Computed values

DFT-LDA gives a neutral interstitial C atom (Cᵢ) in B₂Mn (P6/mmm) (simulation box of 24 atoms) (remark: not the ground state) a density of states within about 0.4 eV of the Fermi energy of 0.486 states/eV per atom, a spin polarization ratio near the Fermi energy of -1.74 %, a total spin moment ms of the cell of 11.45 μ_B and a maximum local spin moment of 1.795 μ_B.
GGA-PBEsol predicts that the (010) surface of SrPb (Cmcm) (18.3 Å film) has a surface energy of 0.36 J/m^2.
r2SCAN+rVV10 predicts that an AsCu₂(100) slab (P4/nmm) (film 5.6 angstroms in thickness) has a vacuum work function of 4.88 eV.
PET-OMat-S (machine-learned potential) predicts that W3Au5 (Im-3m) (remark: doubtful: the cell is unstable against strain in DFT) has an elastic stiffness constant C11 of 173.1 GPa, an elastic stiffness constant C12 of 222.4 GPa and an elastic stiffness constant C44 of 97.50 GPa.
r²SCAN gives the (001) surface of HfSe2 (P21/c) (9.7 Å film) a VBM depth below vacuum of 5.48 eV.
GGA-PBE predicts that a neutral Ga vacancy (site 2 of 2) in Ga2AlSb3 (P3m1) (24-atom cell, from the pure elements) (remark: doubtful: it includes the strain energy of another functional's geometry) has a formation energy E_f of 1.56 eV.
PBE+U gives a sheet of ordered Sn₀.₅Ge₀.₅CrTe₃ a net magnetic moment μ of 0.60 μB/atom.
GGA-PBE predicts that I incorporated on the S sublattice (IS) in NbSSe₃W (P3m1) (site fraction 1/4) (remark: doubtful: it includes the strain energy of another functional's geometry) has a substitutional energy of 1.41 eV.
GGA-PBEsol predicts that a neutral missing Ti atom (VTi) in Se₄Ti₃ (P6₃/m) (simulation box of 28 atoms) has a density of states within about 0.4 eV of the Fermi energy of 0.616 states/eV per atom.
DFT-LDA predicts that a sheet of MoSeTe (Pmn2₁) (number of layers: 3) has a density of states within about 0.2 eV of the Fermi energy of 0.323 states/eV per atom.
MACE-MPA-0 (machine-learned potential) predicts that As₂CaCoNi (I4̄m2) has an incompressibility of 73 GPa.
r²SCAN gives a neutral missing Te atom (VTe) (site 2 of 2) in ordered WS₀.₅Se₀.₅Te (P3m1) (simulation box of 24 atoms) a calculated largest spacing between adjacent energy levels near the Fermi level of 0.304 eV and a calculated energy separation between the highest filled and lowest empty states of 0.304 eV.
AM05 gives Ge incorporated on the P sublattice (GeP) in Na₃PSe₄ (P4̄2₁c) (site fraction 1/4) a calculated largest spacing between adjacent energy levels near the Fermi level of 1.322 eV and a calculated energy separation between the highest filled and lowest empty states of 0.000 eV.
r²SCAN predicts that a neutral missing B atom (VB) in BW (C2/c) (32-atom simulation cell, B-rich chemical potentials) (remark: doubtful: it includes the strain energy of another functional's geometry) has a formation energy E_f of 0.20 eV.
GGA-PBEsol gives a neutral Ga-on-Al antisite (site 1 of 2) in In3GaAl2N6 (P3m1) (36-atom cell, from the pure elements) a formation energy E_f of 1.63 eV.
GGA-PBE predicts that a GeSiSn(100) slab (Ima2) (H-terminated 8.2 Å slab) has a CBM depth below vacuum of 3.56 eV.
GGA-PBEsol gives H₃InMn (R3m) a density of states within about 0.4 eV of the Fermi energy of 0.329 states/eV per atom, a spin polarization ratio near the Fermi energy of -16.77 % and a maximum local spin moment of 1.094 μ_B.
GGA-PBE gives Au substituting for Zn (site 1 of 2) in CdZn2Te3 (P3m1) (1 in 8) a substitutional energy of 1.23 eV.
PET-OMat-S (machine-learned potential) gives GeSc2SeTe3 (Imm2) an average volume per atom of 28.2 A^3/atom.
GGA-PBE gives a neutral missing Ag atom (VAg) (site 2 of 2) in ordered AgIn₀.₅Ga₀.₅S₂ (I4̄) (simulation box of 32 atoms) a total spin moment ms of the cell of 0.900 μ_B and a maximum local spin moment of 0.040 μ_B.
GGA-PBEsol gives an ordered Nb₀.₅Ta₀.₅(100) slab (Cmmm) (film 8.2 angstroms in thickness) a mean nearest-neighbour distance of 2.739 Å, a film thickness (nucleus to nucleus) of 6.205 Å and a shortest interatomic contact of 2.700 Å.
GGA-PBE predicts that the (001) surface of LiErO2 (I41/amd) (5.2 Å film) has a maximum local spin moment of 2.849 μ_B.
DFT-LDA predicts that an InN(101̄0) slab (film 6.1 angstroms in thickness) has a CBM depth below vacuum of 4.82 eV. As measured, InN (P63mc) has an electron affinity of 5.7 eV.
GGA-PBE predicts that a HgPb₃SeTe₃(010) slab (Amm2) (film 12.1 angstroms in thickness) has a CBM depth below vacuum of 3.54 eV.